Formula, Symmetry, Case, Functional, Remark, Result
wurtzite AlN, "P63mc, hexagonal", "Ir-on-Al substitution, charge 0, spin 1, about C3v symmetry, nucleus: Al with 4 N at 1.88 to 1.91 Å, 2.96 Å from the atom with the most spin, mean of 3 alike", HSE06 hybrid DFT, -, quadrupole coupling eQVzz/h of ²⁷Al -2.45 MHz; field-gradient asymmetry η 0.03; net spin on the atom (in its Voronoi cell) 0.002 electrons; net d spin on the atom (in its PAW sphere) 0.001 electrons
θ-Al2O3, -, "Hf-on-Al substitution next to the Al vacancy, charge +1, spin 3/2, on the Al site with 4 O at a mean 1.77 Å and the Al site with 4 O at a mean 1.77 Å, about Cs symmetry, nucleus: Al with 6 O at 1.81 to 2.01 Å, 3.51 Å from the atom with the most spin", r2SCAN on HSE06 geometries, the ground state is unsure, quadrupole coupling eQVzz/h of ²⁷Al -6.62 MHz; net spin on the atom (in its Voronoi cell) -0.004 electrons